Calculated properties

DD-PBE0 on HSE06 geometries gives interstitial Co in Si (charge 0, spin 1/2, about D3d symmetry, nucleus: Si with 4 Si at 2.36 Å, 5.9 Å from the atom with the most spin, mean of 12 alike) (remark: not HSE06's ground state; the isotropic part lacks core polarization) an isotropic hyperfine constant a(²⁹Si) of 4.11 MHz and an anisotropic ²⁹Si hyperfine constant b (A∥ = a + 2b) of 0.14 MHz.

PBEsol on HSE06 geometries predicts that N at a substitutional site complexed with Si at a substitutional site in Ge (at the measured lattice, charge 0, spin 1/2, about Cs symmetry, nucleus: Si with 1 N at 1.80 Å and 3 Ge at 2.42 to 2.50 Å, part of the defect, 3.8 Å from the atom with the most spin) (remark: the isotropic part lacks core polarization) has an isotropic hyperfine constant a(²⁹Si) of -6.01 MHz and an anisotropic ²⁹Si hyperfine constant b (A∥ = a + 2b) of -1.03 MHz.